| formula | space group | method | result |
|---|---|---|---|
| BiInSe2 (bismuth indium selenide) | #166 | r²SCAN+rVV10 | average partial charge on bismuth by Bader partitioning 1.04 e; average partial charge on indium by Bader partitioning 0.69 e; average partial charge on selenium by Bader partitioning -0.86 e |
| YUPt6 | P4/mmm | r2SCAN | average partial charge on yttrium by Bader partitioning 1.81 e; average partial charge on uranium by Bader partitioning 1.80 e; average partial charge on platinum by Bader partitioning -0.60 e |
| Ca6Co(CN2)2N3 | P21212 | r2SCAN | average partial charge on calcium by Bader partitioning 1.47 e; average partial charge on cobalt by Bader partitioning 0.10 e; average partial charge on carbon by Bader partitioning 1.60 e; average partial charge on nitrogen by Bader partitioning -1.73 e |
| Li5PuSe4 (lithium plutonium selenide) | #71 | r2SCAN | average partial charge on lithium by Bader partitioning 0.89 e; average partial charge on plutonium by Bader partitioning 1.70 e; average partial charge on selenium by Bader partitioning -1.53 e |
| Sc4IrPd2 | R-3m | r2SCAN | average partial charge on scandium by Bader partitioning 1.55 e; average partial charge on iridium by Bader partitioning -2.12 e; average partial charge on palladium by Bader partitioning -2.03 e |
| SrPt intermetallic | #194 | r2SCAN | average partial charge on strontium by Bader partitioning 1.35 e; average partial charge on platinum by Bader partitioning -1.35 e |
| Er4Rh7Ge6 | Im-3m | r2SCAN | average partial charge on erbium by Bader partitioning 1.69 e; average partial charge on rhodium by Bader partitioning -0.76 e; average partial charge on germanium by Bader partitioning -0.25 e |
| RbFeUS3 (rubidium iron uranium sulfide) | #63 | r2SCAN | average partial charge on rubidium by Bader partitioning 0.84 e; average partial charge on iron by Bader partitioning 0.79 e; average partial charge on uranium by Bader partitioning 1.96 e; average partial charge on sulfur by Bader partitioning -1.19 e |